Simulation summary

monoclinic Cu2ZnSiSe2Te2 (C2) was studied in hybrid DFT (HSE06), where its calculated bandgap equals 1.35 eV.

monoclinic ordered InSe0.25S0.75 (Cm) was studied in HSE06+D3(BJ), where its volume equals 26.2 Å3/atom.

Within DFT (r2SCAN), orthorhombic Ba3Sn2O7 (Cmmm) (-1% biaxial strain parallel to (001)) is found to have a calculated bandgap of 2.59 eV.

Within DFT-PBEsol, 4H hexagonal Ag (-2% biaxial strain parallel to (0001)) (remark: without LO-TO splitting) is found to have a top zone-centre optical mode of 178 cm⁻¹.

hexagonal ZrRuC (P-62m) was studied in MS0, where its heat of formation equals -0.27 eV/atom.

Within WC, tetragonal HfTa2N (P4/nmm) is found to have a DOS near E_F (about ±0.2 eV) of 0.668 states/eV per atom.

orthorhombic CsInSe (Cmcm) was studied in DFT (r2SCAN), where its heat of formation equals -0.97 eV/atom.

tetragonal CaRuPtSi2 (I-4m2) was studied in LAK, where its volume equals 17.1 Å3/atom.